We ran r²SCAN on HSE06 geometries on Mo(Ti) in rutile TiO2 (charge -1, spin 3/2, about D2h symmetry, nucleus: Ti with 6 O at 1.92 to 2.00 Å, 3.56 Å from the atom with the most spin, mean of 4 alike) (remark: hardly checked against measurements for such a metal; much of the isotropic part may be the PAW potential's error; the orbital term is left out, and may be large; in a test radical the isotropic part was over 25% off the all-electron value) and found that its isotropic ⁴⁷Ti hyperfine coupling a is -1.01 MHz.